Computed values

r2SCAN+rVV10 gives a Pd substitutional on Ni in HfCoNiIn (F-43m, cubic) (site fraction 1/8) a substitution energy of -0.4 eV.